{"compound": "amorphous HfO2 surface with an OH density of 6.7 nm⁻²", "system": "reaction O-H* + Hf(OiPr)4 → O-Hf(OiPr)3* + iPrOH (Hf(OiPr)4 = tetraisopropoxohafnium), 2.39 nm² supercell, gas pressure 10 Pa", "method": "transition-state theory on HSE06-D3(BJ)//r2SCAN+rVV10", "remark": "not checked against measurements; one patch of a glass that a learned potential made", "activation energy from the local Arrhenius slope for gaseous product desorption at 250 °C [eV]": 0.70, "log10 of the desorption rate constant of the gaseous product in s⁻¹ at 250 °C": 10.6}
{"compound": "amorphous SiO2 with 4.1 OH per nm²", "system": "reaction [C2H3O2]* + CoCp(CO)2 → [C2H3O2]Co(C5H5)(CO)* + CO (CoCp(CO)2 = dicarbonyl(cyclopentadienyl)cobalt) at a full inhibitor layer of acetic acid (bound by AcOH + OH* → C2H3O2* + H2O; 3.4 per nm²), 1.45 nm² cell, gas at 10 Pa", "method": "transition-state theory on HSE06-D3(BJ)//r2SCAN+rVV10", "remark": "not checked against measurements; one patch of a glass that a learned potential made; the slab has a lower form; with estimated vibrations", "activation energy from the local Arrhenius slope for gaseous product desorption at 250 °C [eV]": 0.20, "log10 of the desorption rate constant of the gaseous product in s⁻¹ at 250 °C": 12.9}
{"compound": "a-Si3N4 with 4.3 F/nm² and 4.3 NH/nm²", "system": "reaction N-H* + Hf(OtBu)4 → N-Hf(OtBu)3* + tBuOH (Hf(OtBu)4 = tetrakis(tert-butoxo)hafnium), 1.16 nm² supercell, gas pressure 10 Pa", "method": "transition-state theory on HSE06-D3(BJ)//r2SCAN+rVV10", "remark": "not checked against measurements; its edge-sharing tetrahedra may be unusually reactive; one patch of a glass that a learned potential made; the slab has a lower form", "activation energy from the local Arrhenius slope for gaseous product desorption at 250 °C [eV]": 0.63, "log10 of the desorption rate constant of the gaseous product in s⁻¹ at 250 °C": 11.9}